Simulation summary

Within DFT (r2SCAN), FeSi-type OsSi in P213 (elements: metals) is found to have an energy of the cheapest swap of two unlike atoms of 1.92 eV.